[r²SCAN] LiTmS2 [R-3m], face: (0 0 1): contribution of {001} to the surface area of the equilibrium crystal shape (ECS) = 22 %
[r2SCAN+rVV10] HgTe4Th [No. 125], face: (0 0 1): contribution of {001} to the surface area of the equilibrium crystal shape (ECS) = 31 %
[r²SCAN] EuHCl [P4/nmm]: contribution of {001} to the surface area of the equilibrium crystal shape (ECS) = 47 %
[r²SCAN] NaCuO2 [C2/m], face: (0 0 1): contribution of {001} to the surface area of the equilibrium crystal shape (ECS) = 3 %